| compound | space group | case | theory | remark | result |
|---|---|---|---|---|---|
| Y6PO12 | R-3, no. 148 | - | r²SCAN | - | energy of formation -3.41 eV/atom |
| Ba2SrCd2 | P-3m1, no. 164 | - | MACE-MPA-0 (machine-learned potential) | - | bulk modulus 16 GPa |
| AlNbO4 | Cmmm, no. 65 | - | DFT-LDA | - | mean electron mass 0.85 m_e |
| Cu2STe | R3m, no. 160 | - | r²SCAN | - | density 5.771 g/cm³; mean distance to the nearest neighbour 2.330 Å; lattice constant a 3.800 Å; lattice constant c 39.59 Å; mean distance from the Cu site to its 4 nearest neighbours 2.394 Å |
| Y3Au2Ge | P4/mmm, no. 123 | - | GGA-PBEsol | without LO-TO splitting | top optical phonon 173 cm-1 |
| LaAuCu4 | F-43m, no. 216 | - | GGA-PBEsol | - | lowest optical phonon at the zone centre (negative if imaginary) 82.40 cm⁻¹; electron-phonon coupling constant λ 0.257; electrons' mean free path at 300 K 8.838 nm |
| NaLiAl2O4 | R-3m, no. 166 | 1 + 1 superlattice | r²SCAN | - | volume 8.7 Å³/atom |
| MgCd3Te4 | P3m1, no. 156 | +2% uniaxial strain along [1-100], other dimensions held | RS-DDH | - | calculated band gap 1.81 eV |